Simulation summary

ωB97M-V//r2SCAN+rVV10 run on amorphous SiO2 containing 1.4 free OH per nm², ligand transfer O* + Hacnac → O-H* + acnac* (acnac = 4-iminopent-2-en-2-olate), which hands acnac to a top Si atom (originally bonded to 4 O), 1.45 nm² cell (remark: not checked against measurements; another Si also takes a fifth neighbour, which the equation doesn't show; one patch of a glass that a learned potential made; the site is in a strained three-membered ring; the surface is metastable, as it has a lower form) finished: initial-state adsorption energy E_ads (negative values indicate binding) = -2.33 eV, reaction energy relative to the separated reactants = -1.20 eV
r2SCAN+rVV10 run on hydroxylated HfO2(-111) of the monoclinic phase, with 2.3 terminal and 2.3 bridging OH groups per nm², reaction O-H* + TaF5 → O-TaF4* + HF (first ligand exchange), 1.31 nm² cell (remark: not checked against measurements) finished: initial-state adsorption energy ΔE_ads (negative if energetically favourable) = -3.82 eV, ΔE from infinitely separated reactants to infinitely separated products = -1.82 eV, reaction energy ΔE at the best site sampled, with reactants and products at infinite separation = -2.23 eV, relative energy of the adsorbed product state before desorption (separated reactants = 0) = -2.53 eV, energy cost of releasing the product molecule from the surface into the gas phase = 0.71 eV
RPBE//r2SCAN+rVV10 run on otherwise clean AlSb(110), reaction PH3(g) + Cl* → PH2* + HCl(g) (exchange with a surface group; the molecule's H atom bonds to the surface group's Cl atom, and the rest of the molecule stays on the surface) at a surface Al atom, a neighbouring Sb bears H, 1.61 nm² cell (remark: not checked against measurements) finished: binding energy before reaction (negative if bound) = -0.56 eV, reaction energy after desorption of the gaseous product, relative to the separated reactants = 1.09 eV
RPBE//r2SCAN+rVV10 run on H-covered AlN(0001), reaction N2H4(g) + H* → N2H3* + H2(g) (exchange with a surface group; the molecule's H atom bonds to the surface group's H atom, and the rest of the molecule stays on the surface) at a surface Al atom, H on three top atoms in four, 1.00 nm² cell (remark: not checked against measurements; includes a rearrangement of the surface) finished: initial-state adsorption energy ΔE_ads (negative if energetically favourable) = -2.37 eV